1. the reaction CF3CHO* → CF3CO* + H* on Ir(111) precovered with 3.9 N per nm², 1.03 nm² cell: harmonic transition-state theory on optB88-vdW//rev-vdW-DF2 (remark: the same calculation in rev-vdW-DF2 missed its lab check on clean surfaces' barriers) log₁₀ of the forward rate constant kf (s⁻¹) at 200 °C 11.3, log₁₀ of the forward rate constant kf (s⁻¹) at 300 °C 11.5, log₁₀ of the forward rate constant kf (s⁻¹) at 400 °C 11.7, log10 of the site-normalized backward rate constant in s⁻¹ at unit coverages, 300 °C 6.5
2. the reaction Al(CH3)Cl* → AlCl* + CH3* on Rh(100): harmonic transition-state theory on RPBE//rev-vdW-DF2 (remark: the saddle is mainly another motion than the bond's breaking) log₁₀ of the forward rate constant kf (s⁻¹) at 200 °C 8.2, log₁₀ of the forward rate constant kf (s⁻¹) at 300 °C 8.8, log₁₀ of the forward rate constant kf (s⁻¹) at 400 °C 9.2, log10 of the site-normalized backward rate constant in s⁻¹ at unit coverages, 300 °C 5.2
3. RuH₂(PF₃)₄* → RuH(PF₃)₄* + H* on Ru(0001) precovered with 7.5 O/nm², 1.59 nm² cell: harmonic transition-state theory on RPBE//rev-vdW-DF2 (remark: an adsorbed state may be short-lived; it may split as it lands; may be too fast, as any rise to the separated fragments isn't counted; the reactant is unbound in this method, so this means little) log₁₀ of the forward rate constant kf (s⁻¹) at 200 °C 6.5, log₁₀ of the forward rate constant kf (s⁻¹) at 300 °C 7.7, log₁₀ of the forward rate constant kf (s⁻¹) at 400 °C 8.4